Simulation summary

NbTa2C3 (space group I4/mmm), (001) surface plane, slab thickness = 13.3 Å by PBEsol -> mean NN distance 2.169 angstrom, slab thickness between the outermost nuclei 11.25 angstrom, shortest interatomic contact 2.065 angstrom
Fe3Ni2 (space group C2/m), (100) surface, 5.8 Å film by PBEsol (remark: doubtful: it includes the strain energy of another functional's geometry) -> surface energy σ 2.81 J m-2
ordered Mg0.5Zn0.5O (space group R-3m), (10-10) surface plane, slab thickness = 3.5 Å by PBE0@PBE -> ionization energy 7.17 eV
ordered Sn0.5Ge0.5S0.5Te0.5 (space group R3m), (11-20) surface plane, slab thickness = 6.2 Å by PBEsol -> EA 4.17 eV
alpha-germanium selenide by PET-MAD-S 1.6 (machine-learned potential) (remark: doubtful: it includes the strain energy of another functional's geometry) -> formation enthalpy -0.18 eV/atom; vs experiment: formation enthalpy = -50.3 kJ/mol (298.15 K, fluorine combustion calorimetry)
ordered Sn0.5Ge0.5F2 (space group C222_1) by PBE (remark: doubtful: it includes the strain energy of another functional's geometry) -> energy relative to the composition-weighted average of SnF2 and GeF2 in their P41212 forms -0.602 meV/atom
BiSbSe2Te (space group R-3m) by PBE+D3(BJ) -> average electron effective mass 0.12 m_e
wurtzite ZnSe (space group P63mc), (10-10) surface, 10.5 Å film by LDA -> EA 4.16 eV; vs experiment: ZnSe (F-43m): electron affinity = 4.09 eV (approximate value)
CdAl2S2O2 (space group Imma) by PBEsol (remark: doubtful: the cell and its end members may not have kept one structure) -> energy relative to the composition-weighted average of CdAl2O4 and CdAl2S4 in their Fd-3m forms 189.3 meV/atom
V3WS4Te4 (space group P3m1), I incorporated on the Te sublattice (site 3 of 4), 25% I substitution by LDA -> density of states N(E) averaged over approximately EF ± 0.4 eV 0.464 states/eV per atom, spin polarization around the Fermi energy -21.47 %, M_tot per cell 1.521 Bohr magnetons, largest local spin magnetic moment μ_spin 0.839 Bohr magnetons
β-lithium sulfate, (001) surface plane, slab thickness = 7.9 Å by SevenNet-0 (machine-learned potential) -> surface energy σ 0.25 J m-2
CsCuCl2Br (space group Cmcm) by PBEsol (remark: without LO-TO splitting) -> highest Γ-point phonon frequency 248 cm⁻¹